Simulation summary

- HgSnSe3 (P3m1), sheet, 1 layer: PBEsol+D3 mean density of states in a window of roughly ±0.2 eV centred on EF 0.364 states/eV per atom
- orthorhombic Cs2SnI3Cl3 (Fmm2, orthorhombic): PBEsol harmonic average of the effective mass of holes over crystal directions 0.796 m_e
- SrHfNi2Sb2 (R3m), neutral Sb-on-Hf antisite, 24-atom cell: PBEsol mean density of states in a window of roughly ±0.4 eV centred on EF 0.288 states/eV per atom
- tetragonal SrAg2Sn2 (I4/mmm, tetragonal), Sr_Sn[0] defect, 25-atom cell: PBE mean density of states in a window of roughly ±0.4 eV centred on EF 0.350 states/eV per atom
- LiAg, film with its surfaces parallel to the (110) planes, about 13 Å thick, with Ti for the outermost Li: PBEsol (remark: doubtful) mean density of states in a window of roughly ±0.2 eV centred on EF 0.769 states/eV per atom
- hexagonal TaInS2 (P-6m2, hexagonal), (11-20) face, 4.9 Å film: PBE WF 4.2 eV
- Cs2SnBrCl5 (I4mm): PBEsol heat of formation -1.6 eV/atom
- hexagonal TiAl (P-6m2, hexagonal), (11-20) face, 7.2 Å film: PBEsol mean density of states in a window of roughly ±0.2 eV centred on EF 0.904 states/eV per atom
- cubic SnSe2 (Fd-3m, cubic), (001) face, 11.1 Å film: PBEsol+D3(BJ) (remark: doubtful: it includes the strain energy of another functional's geometry) γ_surf 0.6 J/m2
- monoclinic Sc3In2N5 (C2/m, monoclinic), O_N defect (site 1 of 3), 1 in 15: r2SCAN lattice parameter a 10.69 Å, unit-cell edge length b 3.244 Å, c lattice constant 7.939 Å, ⟨d⟩ from the doped site to its 6 NNs 2.338 Å, ΔV_atom/V_atom 0.004 %
- trigonal Bi2Se (P-3m1, trigonal), (10-10) face, 10.8 Å film: PBEsol γ_surf 0.4 J/m2
- tetragonal Y2ScInN4 (I4/mmm, tetragonal), V_Y[0] defect, 32-atom cell, from the pure elements: PBE defect formation enthalpy ΔHf 8.7 eV
- Pd4Ni2Si3 (Amm2), (010) surface, 5.3 Å film: PBE WF 4.6 eV
- rhombohedral CoAuIn4 (R-3m, rhombohedral), (11-20) face, 4.5 Å film: PBE computed Eg 0.0 eV
- orthorhombic Co2Ni2Cu (Immm, orthorhombic), (001) face, 18.6 Å film: PBEsol average distance from each atom to its closest neighbor 2.405 Å, geometric slab thickness excluding atomic radii 17.16 Å, minimum nearest-neighbour distance 2.374 Å
- diamond-cubic Ge (Fd-3m), (111) surface, 10.0 Å film, hydrogen-capped: PET-OMAD-S (machine-learned potential) surface formation energy with respect to the bulk and H2 molecules 0.278 J/m2
- rhombohedral BiSb3I12 (R3, rhombohedral): AM05 (remark: doubtful: it includes the strain energy of another functional's geometry) heat of formation -0.7 eV/atom
- hexagonal NbWS2Te2 (P-6m2, hexagonal), V_Nb[0] defect, 24-atom cell: rev-vdW-DF2 mean density of states in a window of roughly ±0.4 eV centred on EF 0.381 states/eV per atom
- orthorhombic YInSc4AlN7 (Imm2, orthorhombic): revPBE (remark: doubtful: it includes the strain energy of another functional's geometry) heat of formation -1.4 eV/atom
- L12 Fe3Ga (Pm-3m, cubic), (111) face, 6.2 Å film: PBEsol mean density of states in a window of roughly ±0.2 eV centred on EF 1.173 states/eV per atom, spin polarization near EF -48.80 %, largest atomic spin magnetic moment 2.387 μ_B
- cubic Rb2PtI6, (111) face, 12.9 Å film: PET-OMAD-S (machine-learned potential) γ_surf 0.1 J/m2
- Fe5Co (P-3m1), Cu substituting for Fe (site 3 of 3), under -0.8% of biaxial strain in the (0001) plane ({111} on the underlying cubic axes), 20% Cu: PBE mean density of states in a window of roughly ±0.4 eV centred on EF 1.168 states/eV per atom, spin polarization near EF -18.53 %, total spin moment per cell 10.73 μ_B, largest atomic spin magnetic moment 2.268 μ_B
- rhombohedral TaNbC2 (R-3m, rhombohedral), (11-20) face, 9.4 Å film: LDA γ_surf 3.7 J/m2
- Y4HfTi2SnO14 (C2/m): PBE excess enthalpy over a mechanical mixture of R-3m Y4Ti3SnO14 and R-3m Y4Hf3SnO14 0.804 meV/atom